First-principles data

HSE06 gives LiAuS (Fddd) a clamped-ion dielectric permittivity ε(∞) of 5.90, a refractive index n of 2.43, an optical anisotropy Δn of 0.075, an optical reflectivity at photon energies below E_g of 0.174 and an α_e of 8.47 Å³ per formula unit.